Computed values

Within r2SCAN+rVV10 on rev-vdW-DF2 geometries, an ordered monolayer of the thiol C11H24OS (R-SH → RS* + H*, R = 11-hydroxyundecyl, H* on a surface anion) on bare rutile TiO₂(110) (remark: not checked against measurements; sensitive to the slab's thickness; a small difference, which magnifies errors; at one density or more, not every molecule is bonded to the surface; at one density or more, protons moved, so the layer isn't quite the equation's product) is found to have a reaction energy ΔEr per molecule inserted into the monolayer (from 3.49 to 5.23 molecules/nm², negative if downhill) of -1.1 eV.

Within r2SCAN on HSE06 geometries, a pair made of a S atom occupying an O lattice site and a Si vacancy (S_O–V_Si) in alpha-quartz SiO₂ in P3₂21 (charge +1, spin 1/2, about C1 symmetry, nucleus: Si with 4 O at 1.59 to 1.66 Å, 2.91 Å from the atom with the most spin) (remark: this charge is never the stable one; the isotropic part lacks core polarization) is found to have a Si-29 contact hyperfine constant of -8.34 MHz and an anisotropic HF interaction constant b for ²⁹Si (defined by A∥ = a + 2b) of -0.89 MHz.

A pair made of a C atom occupying an O lattice site and a Si atom occupying a Hf lattice site (C_O–Si_Hf) in o-HfO₂ in Pca2₁ (charge -1, spin 1/2, on the O site with 4 Hf at a mean 2.18 Å, about C1 symmetry, nucleus: C with 1 Si at 1.86 Å and 3 Hf at 2.32 to 2.42 Å, part of the defect and with the most spin) was studied in r2SCAN on HSE06 geometries (remark: this charge is never the stable one; the electron may be partly the host's own; in a test radical the isotropic part was over 25% off the all-electron value), where its carbon-13 contact hyperfine coupling equals 114 MHz and its b(¹³C) (where A∥ = a + 2b) equals 62.7 MHz.

S-site Si in free-standing GaS single layer was studied in rev-vdW-DF2 (remark: not checked against measurements), where its formation energy when neutral (from diamond-structure Si and α-S) equals 3.15 eV.